With harmonic transition-state theory on rev-vdW-DF2, we obtain for the reaction Mo(N(CH₃)₂)4* → Mo(CH₃NCH₂)(N(CH₃)₂)3* + H* on Mo(110) precovered with 9.1 CO per nm² (surface cell area 1.75 nm²) (remark: this method missed its lab check on clean surfaces' barriers; any barrier to entering the layer is left out; may be too fast, as any rise to the separated fragments isn't counted) a common logarithm of the reaction probability per surface collision from the gas phase at 300 °C, layer blocking not included of 0.0.
Calculations on CH₃OH(ads) → CH₃O(ads) + H(ads) on Ru(0001) at a CH₂CHCH₂ precoverage of 2.9 nm⁻² (surface cell area 1.02 nm²) with harmonic transition-state theory on optB88-vdW//rev-vdW-DF2 (remark: the same calculation in rev-vdW-DF2 missed its lab check on clean surfaces' barriers; any barrier to entering the layer is left out) yield a common logarithm of the reaction probability per surface collision from the gas phase at 300 °C, layer blocking not included of -2.3.
With harmonic transition-state theory on RPBE//rev-vdW-DF2, we obtain for the reaction Rh(EtCp)(cod)* → Rh(cyclo[C(CHCH3)CHCHCHCH])(cod)* + H* on Rh(100) (cod: 1,5-cyclooctadiene) a log10 of the reaction probability per gas-surface collision at 300 °C of -8.1.
With harmonic transition-state theory on optB88-vdW//rev-vdW-DF2, we obtain for the (CH₃)₃CNH₂* → CH₃C(CH₂)(CH₃)NH₂* + H* step on the (111) facet of Ir precovered with 1.9 hfac per nm² (1.61 nm² cell, hfac: hexafluoroacetylacetonate) (remark: the same calculation in rev-vdW-DF2 missed its lab check on clean surfaces' barriers; any barrier to entering the layer is left out; may be too fast, as any rise to the separated fragments isn't counted) a common logarithm of the reaction probability per surface collision from the gas phase at 300 °C, layer blocking not included of 0.0.
Calculations on the reaction SiH₃N(CH₃)₂* → N(CH₃)₂* + SiH₃* on Ni/Si-terminated NiSi(111) precovered with 1.7 CH₂CHCH₂ per nm² (surface cell area 1.16 nm²) with harmonic transition-state theory on RPBE//rev-vdW-DF2 (remark: may be too fast, as any rise to the separated fragments isn't counted) yield a common logarithm of the reaction probability per surface collision from the gas phase at 300 °C, layer blocking not included of -10.7.
Calculations on the reaction SiH3N(CH3)2* → N(CH3)2* + SiH3* on Si-terminated C54-TiSi2(111) precovered with 5.9 I per nm² (1.36 nm² cell) with harmonic transition-state theory on r²SCAN+rVV10//rev-vdW-DF2 (remark: the same calculation in rev-vdW-DF2 missed its lab check on clean surfaces' barriers; the layer has a lower arrangement that the search missed; the surface itself rearranges; any barrier to entering the layer is left out; may be too fast, as any rise to the separated fragments isn't counted) yield a common logarithm of the reaction probability per surface collision from the gas phase at 300 °C, layer blocking not included of -8.2.
With harmonic transition-state theory on rev-vdW-DF2, we obtain for the reaction Cu(P(CH3)3)(acac)* → Cu(P(CH3)3)* + acac* on Al-terminated θ-CuAl2(001) precovered with 10.9 Al per nm² (1.83 nm² cell, acac: acetylacetonate) (remark: this method missed its lab check on clean surfaces' barriers; the saddle has no imaginary mode on a rigid slab; an earlier saddle may be higher) a log10 of the reaction probability per gas-surface collision at 300 °C of 0.0.
With harmonic transition-state theory on RPBE//rev-vdW-DF2, we obtain for the reaction Al(CH3)3* → Al(CH3)2* + CH3* on Al-terminated γ-TiAl(110) precovered with 6.6 I per nm² (1.37 nm² cell) (remark: the saddle has no imaginary mode on a rigid slab; the surface itself rearranges; the layer rearranges into a higher form than its reference, and a lower one may exist; may include a further rebuilding of the surface; getting through the layer probably has a higher barrier; may be too fast, as any rise to the separated fragments isn't counted) a common logarithm of the reaction probability per surface collision from the gas phase at 300 °C, layer blocking not included of -36.3.